GGA-PBEsol run on (001) face of silicon (2×1 structure, rest of the surface covered with H), band of the Si-Si stretch of SiH3 bonded to Si (one mode per cell) at the reacting site after the step Si2H6(g) → Si2H5* + H* (at the two atoms of one dimer (bare Si and bare Ge)), 2.4 nm² supercell (remark: not checked against measurements; the product may have lower forms) finished: surface-normal component of the infrared intensity per cell = 1.0 km/mol
r2SCAN with half a core hole run on amorphous indium gallium zinc oxide with an atomic ratio of In:Ga:Zn = 1:3:2, O atom (neighbours Ga at 1.82 Å (which has 4 O), Zn at 1.98 Å (5 O), In at 2.05 Å (5 O)), defect-free quenched configuration #3, spectral broadening 1 eV, measured ZnO peak used as the energy calibration standard (remark: such values missed their lab check; a learned potential made the glass) finished: photon energy at which the O K-edge absorption cross section first reaches 0.25 Mb = 532.04 eV, intensity-weighted mean energy of the O K-edge absorption (528–548 eV) = 538.92 eV, O K-edge XAS peak position (1st of 4 peaks) = 535.6 eV, E_peak (O K-edge XAS, 2nd of 4 peaks) = 537.6 eV, oxygen K-edge NEXAFS peak position (3rd peak out of 4) = 543.1 eV, O K-edge XAS peak position (4th of 4 peaks) = 546.7 eV
HISS run on Ge vacancy near the SiO2/strained Si0.75Ge0.25(001) interface (in-plane lattice parameter of Si), 7.7 Å into the Si0.75Ge0.25 from interface 1, at a site bonded to 1 Ge + 3 Si, Fermi level at the VBM of Si0.75Ge0.25, against Ge (remark: one site in one model; not converged with the cell's size; not checked against measurements) finished: ΔEf, charge state -1 = 4.96 eV, ΔEf, charge state -2 = 5.97 eV
r2SCAN-D4//ωB97X-D3(BJ) run on gaseous ZnMe(NC4H8), name: methyl(pyrrolidino)zinc (remark: not checked against measurements) finished: vertical ionisation energy (VIE) = 7.25 eV, adiabatic ionization potential = 6.85 eV
r2SCAN meta-GGA run on titanium disilicide (Fddd), freestanding 0.5-nm-thick (111)-oriented thin film, a < b < c, 8 atomic layers thick, both surfaces Si-terminated, cut 0.28 Å above the next Si plane (remark: partly reconstructed from the ideal cut) finished: geometry-optimised interlayer separation (layers 1 and 2 from the top) = 0.104 angstrom, geometry-optimised interlayer separation (layers 2 and 3 from the top) = 1.434 angstrom, relaxed interlayer distance between layers 3 and 4 from the top (negative because their order is reversed) = -0.336 angstrom
ωB97X-D3(BJ) run on the gas-phase ligand exchange NbBr5 + BH3 → NbHBr4 + BH2Br finished: d(Nb-Br) for the reacting bond of reactant 1 = 2.45 angstrom, Mayer bond index for the Nb-Br bond that reacts in the first reactant = 1.16, Hirshfeld stockholder charge of the first reactant's niobium atom = 0.61 e, B–H interatomic distance for the bond undergoing reaction in the second reactant = 1.20 angstrom, Mayer bond order of the reacting B-H bond in the second reactant = 0.98, net atomic charge of B in the second reactant from Hirshfeld analysis = 0.18 e
DFT-LDA run on perovskite CaTiO3 supercell of 8 formula units with 1 Ti replaced by Al and another 1 by Nb, most stable configuration found, fully relaxed, P-1 symmetry, pseudocubic a ≤ b ≤ c (remark: not checked against measurements) finished: unit cell parameter a = 3.760 angstrom, cell length b = 3.768 angstrom, c = 3.772 angstrom, V_cell/Z = 53.44 Å³, average M–X–M angle between connected octahedra = 153.6 degrees, maximum deviation of the cell angles from 90° = 1.0 degrees
ωB97M-V//ωB97X-D3(BJ) run on gas-phase reaction CoCp(CO) + SiH3NHSiH3 → CoH(N(SiH3)2)Cp(CO), second reactant: a molecular model of an imide bridge; surface modeled: silicon nitride finished: Eckart tunneling coefficient of the highest-lying TS along the singlet reaction path at 100 °C = 2.3, Eckart tunneling coefficient of the highest-lying TS along the singlet reaction path at 200 °C = 1.6, Eckart tunneling coefficient of the highest-lying TS along the singlet reaction path at 300 °C = 1.4, Eckart tunneling coefficient of the highest-lying TS along the singlet reaction path at 400 °C = 1.3
HSE06 + Boltzmann transport with a constant mean free path run on Y5Ir3 intermetallic (P63/mcm), relaxed using the r2SCAN functional (remark: the same calculation in r2SCAN missed its lab check; the structure isn't fully relaxed; the mean Hall coefficient's sign depends on the scattering that is assumed) finished: apparent carrier concentration from the magnitude of the mean Hall coefficient at 295 K = 1.98 ×10²² cm⁻³, Hall-effect mobility at 295 K per nm of carrier mean free path = 0.995 cm²/(V s)
r2SCAN-D4/SMD//B3LYP-D4 run on rupture of the Si–N linkage upon OH⁻ attack on Si(NH2)(OH)2–NH2 (a molecular model of silicon nitride) in aqueous media, 3 additional explicit water molecules, 1 M etchant, associative mechanism (remark: this method missed its lab check) finished: Int3 adduct free energy vs. free reactants (25 °C) = -1.9 kJ/mol, Gibbs free energy of the fourth transition state (H transfer) relative to the separated reactants at 25 °C = 9.2 kJ/mol, relative Gibbs energy of intermediate 4 (adduct, 25 °C, separated reactants taken as zero) = 0.8 kJ/mol, free energy of intermediate 5 (adduct) at 25 °C with respect to the separated reactants = -2.1 kJ/mol, ΔG of the product complex vs. separated reactants (25 °C) = -56.2 kJ/mol
HSE06-D3(BJ) on r2SCAN+rVV10 geometries run on single argon atom on a perfect, unsupported hexagonal SiO2 double layer, at the TS for diffusion through the layer finished: computed electronic bandgap at the Gamma point (periodic sheet, 84 atoms) = 7.39 eV
HISS run on nitrogen substituting for oxygen in amorphous indium gallium zinc oxide (In:Ga:Zn = 10:1:1), at an O site with original In–O bond lengths of 2.09, 2.15 and 2.18 Å, EF at the CBM, referenced to ½N2 and ½O2 (remark: a learned potential made the glass; not checked against measurements, and a related check on crystals missed; one site in one model) finished: ΔEf (charge +1) = 5.76 eV, ΔEf (charge -1) = 4.14 eV
r2SCAN meta-GGA run on amorphous In-Ga-Zn oxide (In:Ga:Zn = 1:4:1), Ga atom (bonded to 4 O at 1.82 to 1.90 Å) (the 3rd highest in coupling of 3 such), defect-free, quenched sample 1 (remark: such values missed their lab check; a learned potential made the glass) finished: ⁷¹Ga NMR quadrupolar coupling parameter C_Q = -17.3 MHz, quadrupole asymmetry parameter η = 0.63
r2SCAN on HSE06 geometries run on MgO (Fm-3m), N on O's site, charge +1, spin 1, about D3d symmetry, nucleus: O with 6 Mg at 2.10 to 2.15 Å, 2.92 Å from the atom with the most spin, mean of 6 alike (remark: in a test radical the isotropic part was over 25% off the all-electron value) finished: ¹⁷O hyperfine coupling (Axx + Ayy + Azz)/3 = -5.42 MHz, ¹⁷O anisotropic hfi parameter (A∥ − a)/2 = -5.54 MHz
transition-state theory on optB88-vdW//r2SCAN+rVV10 run on amorphous SiO2 surface with an OH density of 4.1 nm⁻², bis(ethylcyclopentadienyl)ruthenium adsorbed on a full inhibitor layer of bis(dimethylamino)dimethylsilane (bound by SiMe2(NMe2)2 + H* → SiC4H12N* + C2H7N; 2.1 per nm²), 1.45 nm² surface unit cell (remark: not checked against measurements; one patch of a glass that a learned potential made; the slab has a lower form; with estimated vibrations) finished: Arrhenius parameter Ea of molecular desorption at 250 °C = 0.99 eV, log10 k_des (k_des in s⁻¹) for desorption of the intact molecule at 150 °C = 6.4, log10 k_des (k_des in s⁻¹) for desorption of the intact molecule at 250 °C = 8.7, log10 k_des (k_des in s⁻¹) for desorption of the intact molecule at 350 °C = 10.2
HSE06 on r2SCAN geometries run on amorphous indium gallium zinc oxide with an atomic ratio of In:Ga:Zn = 3:1:1, H atom (neighbours In at 1.91 Å (which has 4 O), In at 1.92 Å (5 O); nearest O at 2.32 and 2.56 Å) at interstitial H (charge -1; as H on metal; nearest metals In at 1.9 Å, In at 1.9 Å, Ga at 2.7 Å, Zn at 3.0 Å and Zn at 3.0 Å) (remark: such values missed their lab check, which had only other elements; a learned potential made the glass; usually not the lowest form at this charge; includes a lasting rearrangement of the glass) finished: quadrupolar coupling C_Q(²H) = 0.037 MHz, quadrupole asymmetry parameter η = 0.78
RPBE run on interfacial Ta in the Mo(110)/SiO2(0001) coincidence interface (crystalline SiO2, α-quartz structure, O-terminated), one impurity atom per 1.19 nm², near-coincidence match of 17:6 surface cells, in-plane rotation 4.7°, misfit accommodated by straining SiO2 -0.9% and -4.3% (remark: not checked against measurements; an idealized interface, with no sites tried inside the SiO2; the partner has distorted) finished: min E_seg vs. substitutional solute in bulk Mo (E_seg < 0: segregation favored) = -0.39 eV
rev-vdW-DF2 run on CH3NCCH* on Al/Co-terminated CoAl(110) (remark: this method missed its lab check) finished: formation energy relative to CH4(g), NH3(g) and H2(g) = 3.27 eV
transition-state theory on rev-vdW-DF2//r2SCAN+rVV10 run on bare (100) face of TiN, reaction MoCp2H2 → MoH2(C5H5)* + C5H5* (MoCp2H2 = bis(cyclopentadienyl)dihydridomolybdenum) at a full inhibitor layer of acetylacetone (enol) (bound by Hacac → C5H7O2* + ½ H2; 3.4 per nm²), cell footprint 1.78 nm², gas pressure set to 10 Pa (remark: not checked against measurements; a structure isn't fully relaxed; from a constrained structure, not a true saddle; the final products' energy is unknown; with estimated vibrations) finished: common logarithm of the net per-site reaction rate in s⁻¹ at 150 °C, competition from other reactions ignored = -59.1, common logarithm of the net per-site reaction rate in s⁻¹ at 250 °C, competition from other reactions ignored = -48.0, common logarithm of the net per-site reaction rate in s⁻¹ at 350 °C, competition from other reactions ignored = -40.4
RPBE//rev-vdW-DF2 run on CH3CCHC adsorbed on Al-terminated θ-CuAl2(001) (remark: the same calculation in rev-vdW-DF2 missed its lab check; the surface itself rearranges) finished: ΔE_form (ref. CH4(g) and H2(g)) = 5.11 eV
HSE06 ΔSCF on r2SCAN+rVV10 geometries run on pristine am-InGaZnO4 surface, surface In atom (bonded to 5 O; 3.6 Å below the adsorbate-free surface's top heavy atom) beside reacted (3-dimethylaminopropyl)dimethylindium (split into C6H15InN (on O) and CH3 (on In)), θ = 0.86 nm⁻² (remark: its lab check passed, but had no case like this; one small patch, and a learned potential made the glass; its calibration, in a metal, may not carry over; other products may be lower) finished: In 3d5/2 binding energy (referenced to the vacuum level of the adsorbate-free surface, calibrated to one measured line) = 450.51 eV
HSE06 ΔSCF run on bilayer of a-Al2O3 on top of a-In3GaZn2O8, Al atom (bonded to 4 O at 1.74 to 1.85 Å; 2.4 Å from the defect's centre; 5.0 Å into the amorphous Al2O3 from the interface) at an O vacancy with added N (charge 0; spin moment 1 μB; 5.3 Å into the amorphous Al2O3 from the interface) in a stack (remark: atoms' shifts narrowly missed their lab check; one small model of the interface; the mean of any spin-split line; the frozen core made Al's shifts 12% off in test molecules) finished: Al 2p BE shift (reference: mean peak position inside the amorphous Al2O3, defect absent) = -0.12 eV
LAK on r2SCAN geometries run on non-crystalline In-Ga oxide of metal composition In:Ga = 3:1, O atom (bonded to 4 In; 2.52 Å from the defect) at an O vacancy holding one H (charge -1; as H on metal; the missing O was bonded to 4 In; nearest metals Ga at 1.6 Å, In at 2.2 Å, In at 2.3 Å, In at 2.6 Å and In at 3.7 Å) (remark: such values missed their lab check; a learned potential made the glass; it may ionize in a larger cell; metals trap two of the electrons, and in HSE06 such forms are almost never as stable as charge +1) finished: oxygen-17 quadrupolar coupling C_Q = 2.83 MHz
a collision-limit estimate on PBE0-D3(BJ) run on gas-phase reaction [RhCl(PF3)2]2 → 2 RhCl(PF3)2 (remark: not checked against measurements) finished: upper limit of log10 k∞ (k∞ in s⁻¹) at 200 °C = -3.5, upper limit of log10 k∞ (k∞ in s⁻¹) at 300 °C = 0.8, upper limit of log10 k∞ (k∞ in s⁻¹) at 400 °C = 3.8
ωB97X-D3(BJ) run on gaseous RhF(CO)3⁺, doublet, cation of: tricarbonylfluororhodium finished: E_ZPE = 0.731 eV, min. harmonic vib. freq. = 79 cm-1, highest normal-mode frequency (harmonic) = 2364 cm-1
ωB97M-V//ωB97X-D3(BJ) run on gas-phase dissociation SnMe(CF3) → SnMe + CF3 (remark: not checked against measurements) finished: 0 K bond dissociation energy = 2.53 eV
HSE06 (relaxed in HSE06) run on V_O defect in amorphous In-Ga-Zn oxide, In/Ga/Zn = 5/1/3, 168-atom supercell, sample 5 (remark: a learned potential made the glass; not checked against measurements; the RPA puts such levels lower in energy; corrected for the glass's own relaxation) finished: defect level +2/0 below EC (positive = below the CBM), with each charge state at its minimum-energy site = -0.32 eV
scalar-relativistic Hartree-Fock run on isolated system of one neutral niobium atom and one neutral palladium atom, lowest-energy state found, with respect to the isolated atoms (remark: not checked against measurements) finished: E_int at R = 0.3 Å = 11113.8 eV, E_int at R = 0.35 Å = 7624.4 eV, E_int at R = 0.4 Å = 5317.2 eV, E_int at R = 0.45 Å = 3748.6 eV, E_int at R = 0.5 Å = 2730.0 eV, E_int at R = 0.6 Å = 1558.4 eV
r2SCAN molecular dynamics run on AlN (P63mc), recoiling Al atom, wurtzite structure, bonded to 4 N, 192-atom cell at 0 K, kicked about 3° off the line of one of its bonds, away from that neighbour, 67° from pointing at a bonded neighbour, 72° from the c axis, on a line that passes 1.3 Å from the Al atom 4.2 Å ahead, one trajectory after a recoil of 29.7 eV finished: distance between the recoiling atom and its original site 37.07 fs into the recoil = 3.21 angstrom, distance between the recoiling atom and its original site 54.05 fs into the recoil = 3.33 angstrom, distance between the recoiling atom and its original site 81.15 fs into the recoil = 3.41 angstrom, distance between the recoiling atom and its original site 120.1 fs into the recoil = 3.71 angstrom, distance between the recoiling atom and its original site 180.5 fs into the recoil = 3.88 angstrom, distance between the recoiling atom and its original site 271.73 fs into the recoil = 3.99 angstrom
scalar-relativistic PBE0 run on isolated system of one neutral gallium atom and one neutral ruthenium atom, head-on approach along the lowest potential curve found, at the stated c.m. energy (remark: not checked against measurements) finished: closest-approach distance at 1 eV = 1.805 angstrom, closest-approach distance at 3 eV = 1.714 angstrom, closest-approach distance at 10 eV = 1.549 angstrom, closest-approach distance at 30 eV = 1.340 angstrom, closest-approach distance at 100 eV = 1.078 angstrom, closest-approach distance at 300 eV = 0.840 angstrom
LC-ωPBE-D3(BJ)/SMD//B3LYP-D4 with no outer waters run on reaction [Co(C3H4N2)(H2O)5]²⁺ + C3H4N2 ⇌ [Co(C3H4N2)2(H2O)4]²⁺ + H2O in aqueous solution, ligand, in any protonation state: imidazole (remark: the same calculation in ωB97M-V/SMD missed its lab check; the method's mean absolute error on like measurements is 8.8 log units) finished: decadic logarithm of the complexation constant at 25 °C = 4.6
scalar-relativistic r2SCAN run on isolated system of one neutral iron atom and one neutral yttrium atom, lowest state identified, negative values mean the yttrium end is negative finished: dipole moment at R = 0.25 Å = 5.84 D, dipole moment at R = 0.3 Å = 3.03 D, dipole moment at R = 0.35 Å = 2.84 D, dipole moment at R = 0.4 Å = 2.44 D, dipole moment at R = 0.45 Å = 1.59 D, dipole moment at R = 0.5 Å = 0.05 D